Calculated properties

LaZrBr<sub>2</sub> (space group R3m); SCAN; mean carrier speed at the Fermi energy 1.023 10⁵ m/s
MoTiN<sub>2</sub> (space group P4/mmm); r2SCAN+rVV10; mean carrier speed at the Fermi energy 5.614 10⁵ m/s
LaPb<sub>3</sub> (space group Pm-3m); LDA+SOC (remark: doubtful); mean carrier speed at the Fermi energy 4.385 10⁵ m/s
WMn2Sn (space group Fm-3m), +3.6% biaxial strain in the (001) plane; PBEsol; mean carrier speed at the Fermi energy 2.313 10⁵ m/s
L12 Pt3Zn (space group Pm-3m), on the lattice of Pt3Ag; PW91 (remark: doubtful); mean carrier speed at the Fermi energy 3.669 10⁵ m/s
CoMn (space group Pmmn); optB88-vdW (remark: doubtful); mean carrier speed at the Fermi energy 2.421 10⁵ m/s
Pt<sub>3</sub>Ag (space group Cmmm); PBE+SOC (remark: doubtful); mean carrier speed at the Fermi energy 4.112 10⁵ m/s
ZrMoN2 (space group P-3m1); r2SCAN+rVV10 (remark: doubtful); mean carrier speed at the Fermi energy 3.326 10⁵ m/s
α-Co (space group P6<sub>3</sub>/mmc), biaxially strained by -1.6% in the (0001) plane; PW91 (remark: doubtful); mean carrier speed at the Fermi energy 3.364 10⁵ m/s; energy relative to the unstrained structure 8.816 meV/atom
CuNi3 (space group Pm-3m), at 8 GPa; LDA (VWN); mean carrier speed at the Fermi energy 2.467 10⁵ m/s; max. atomic spin moment m<sub>s</sub> 0.409 μB
Heusler Co<sub>2</sub>MnSb; r2SCAN; mean carrier speed at the Fermi energy 8.416 10⁵ m/s; max. atomic spin moment m<sub>s</sub> 3.619 μB
HoN (space group Fm-3m); PBE; mean carrier speed at the Fermi energy 0.321 10⁵ m/s; max. atomic spin moment m<sub>s</sub> 3.879 μB [experiment: ordered moment = 8.9 μB (rock salt, for Ho)]